DFT results

Calculations on gaseous Rh(O2CH)3 (name: tris(formato)rhodium) with ωB97M-V//ωB97X-D3(BJ) yield a Rh 4d character of the orbital vacated on vertical ionization of 78 %, an O 2p character of the orbital vacated on vertical ionization of 20 % and a root-mean-square radius of the orbital emptied on vertical ionisation of 1.3 Å.